DFT results

| Formula | Space group | Theory | Remark | Result |
|---|---|---|---|---|
| Sb₂TeI | No. 166 | hybrid DFT (HSE06) | without spin-orbit coupling | calculated band-gap energy 0.00 eV |
| RbGeB3O7 | Pna21 | DFT (r2SCAN) | - | elastic shear modulus 23 GPa; Young's modulus 56 GPa |
| LiSbO3 | Pnna | hybrid DFT (HSE06) | - | calculated minimum vertical gap between the valence and conduction bands 4.38 eV; calculated fundamental gap including spin–orbit effects 4.39 eV; density 5.43 g/cm³; decomposition energy (negative if stable) -56 meV/atom |
| MnNaRb₂F₆ | No. 139 | hybrid DFT (HSE06) | - | phonon mean free path at which the normalized cumulative κ_L reaches 0.5 (BTE with HSE06, T = 300 K) 9.9 nm; 4-phonon scattering normalised by total scattering for heat-transporting modes at 300 K (phonon Boltzmann equation, HSE06 hybrid DFT) 25.0 % |
| CdAg₆(707̄1) | No. 148 | DFT (r2SCAN) | - | surface energy σ 0.96 J/m2 |
| Mn₃LiO₆ | No. 8 | DFT (r2SCAN) | - | density 4.68 g/cm³; decomposition energy (negative if stable) 14 meV/atom; cohesive energy E_c 4.93 eV atom⁻¹ |
| V₃Ti₂C₄ | No. 12 | isotropic Eliashberg theory in r2SCAN | - | superconducting critical temperature T_c from the isotropic Eliashberg equations 0.0 K |
| cubic indium germanate | - | DFT (r2SCAN) | - | BTE-calculated LTC along the a axis at 300 K using r2SCAN 2.66 W/m-K; b-axis lattice thermal conductivity at 300 K from the Boltzmann transport equation with r2SCAN 2.66 W/m-K; r2SCAN BTE lattice thermal conductivity along c at 300 K 2.66 W/m-K; thermal-conductivity-weighted median phonon mean free path at 300 K from r2SCAN BTE calculations 6.2 nm; isotope-pure κ_ph at T = 300 K, averaged over directions (BTE, r2SCAN) 2.67 W/m-K; 4-phonon to total scattering rate ratio for heat-carrying modes (phonon BTE, r2SCAN, 300 K) 16.1 % |
| WCaSr₂O₆ | No. 14 | DFT (r2SCAN) | - | heat of formation -3.06 eV atom⁻¹ |
| YInB₂O₆ | No. 148 | hybrid DFT (HSE06) | - | net magnetic moment μ 0.00 μB per atom |
| LiMnAsO4 | Pnma | r2SCAN+U | - | density 4.10 g/cm³; decomposition energy (negative if stable) -5 meV/atom |
| Cu₈Si(411) | No. 139 | r2SCAN+rVV10 | - | surface energy σ 1.91 J/m2 |